Simulation summary

[MACE-MPA-0 (machine-learned potential)] Ru2NiGe2 (I4mm): C44 = 70.98 GPa, Hill-averaged Poisson ratio = 0.347, polycrystalline longitudinal elastic wave velocity vl = 5.597 km/s, S-wave velocity of the polycrystalline material = 2.711 km/s, ΘD (elastic) = 383.2 K
[TPSSh] magnesium mercury telluride (MgHgTe2) (Pmn21, no. 31), [010] axis strained uniaxially by -1.5%: calculated minimum direct energy gap = 1.310 eV
[rSCAN] tin lead oxide (Sn3Pb5O8) (I4mm, no. 107): formation energy = -1.40 eV atom⁻¹
[GGA-PBEsol] intermetallic Ti2Cu3Ru (Cmmm, no. 65): ρ_calc = 8.166 g/cm^3, ⟨dNN⟩ = 2.520 angstrom, cell parameter a = 3.601 angstrom, b = 11.02 angstrom, c = 3.969 angstrom, average distance from the Ru site to its 8 nearest neighbors = 2.579 angstrom